{"compound": "Ni(iPr-amd)2* → Ni(CH3CH(CH2)NC(CH3)NCH(CH3)CH3)(iPr-amd)* + H* on Al/Ni-terminated NiAl(110) in the presence of 3.0 preadsorbed C2H5 per nm²", "system": "1.64 nm² cell, iPr-amd: N,N'-diisopropylacetamidinate", "method": "optB88-vdW//rev-vdW-DF2", "remark": "the same calculation in rev-vdW-DF2 missed its lab check on clean surfaces' barriers; the surface itself rearranges; the clean surface was searched harder than the layer; it binds differently on the clean surface", "transition-state destabilisation relative to the clean surface, both energies referenced to the gas (positive = less stable) [eV]": 0.97}
{"compound": "reaction Rh(acac)(cod)* → Rh(cyclo[CH2CH2CHCHCH2CHCHCH])(acac)* + H* on Rh(111) precovered with 4.5 C2H5 per nm²", "system": "1.57 nm² cell, acac: acetylacetonate, cod: 1,5-cyclooctadiene", "method": "rev-vdW-DF2", "remark": "this method missed its lab check on clean surfaces' barriers; it binds differently on the clean surface", "transition-state destabilisation relative to the clean surface, both energies referenced to the gas (positive = less stable) [eV]": 2.02}
{"compound": "reaction Ru(PhEt)(chd)* → Ru(chd)* + PhEt* on Ru(10-15) precovered with 5.9 CO per nm²", "system": "1.69 nm² cell, PhEt: ethylbenzene, chd: 1,3-cyclohexadiene", "method": "optB88-vdW//rev-vdW-DF2", "remark": "the same calculation in rev-vdW-DF2 missed its lab check on clean surfaces' barriers; the clean surface's value is doubtful", "transition-state destabilisation relative to the clean surface, both energies referenced to the gas (positive = less stable) [eV]": 1.08}
{"compound": "surface reaction SiHCl3* → SiCl3* + H* over PtSi(011), Si-terminated, axes b < a < c, with a preadsorbed Pt density of 17.7 per nm²", "system": "cell cross-section 1.58 nm^2", "method": "optB88-vdW//rev-vdW-DF2", "remark": "the same calculation in rev-vdW-DF2 missed its lab check on clean surfaces' barriers; the clean surface was searched harder than the layer; the saddle is mainly another motion than the bond's breaking; it binds differently on the clean surface", "transition-state destabilisation relative to the clean surface, both energies referenced to the gas (positive = less stable) [eV]": -0.58}